{"formula": "CsAlSe2", "sg": "C2/c", "xc": "PBEsol", "transverse speed of sound in a polycrystal [km/s]": 1.365, "elastic Debye temperature [K]": 140.9}
{"formula": "zinc tantalum oxide (ZnTa2O6)", "sg": "Imm2, #44", "xc": "PBEsol", "transverse speed of sound in a polycrystal [km/s]": 3.163, "elastic Debye temperature [K]": 459.8}
{"formula": "intermetallic Hf6NbCr2In3", "sg": "Cmmm, #65", "xc": "MACE-MPA-0 (machine-learned potential)", "transverse speed of sound in a polycrystal [km/s]": 2.006, "elastic Debye temperature [K]": 247.3}
{"formula": "hafnium vanadium molybdenum silicide (Hf6VMoSi4)", "sg": "C2/m, #12", "xc": "PBEsol", "transverse speed of sound in a polycrystal [km/s]": 2.380, "elastic Debye temperature [K]": 309.2}
{"formula": "Sr2AuP", "sg": "R3m", "xc": "PBEsol", "transverse speed of sound in a polycrystal [km/s]": 1.746, "elastic Debye temperature [K]": 185.8}
{"formula": "Sn2Ge2S3Se", "sg": "Cm", "xc": "r2SCAN", "remark": "doubtful: it relaxed to a cell whose proportions differ from the given one's by over 8%", "transverse speed of sound in a polycrystal [km/s]": 1.896, "elastic Debye temperature [K]": 216.7}
{"formula": "intermetallic Ta4Nb2Mo", "sg": "Cmmm, #65", "xc": "PET-OMat-S (machine-learned potential)", "transverse speed of sound in a polycrystal [km/s]": 2.293, "elastic Debye temperature [K]": 290.7}
{"formula": "GaInAg2SSe3", "sg": "P1, #1", "xc": "PET-OMAD-S (machine-learned potential)", "transverse speed of sound in a polycrystal [km/s]": 1.679, "elastic Debye temperature [K]": 193.0}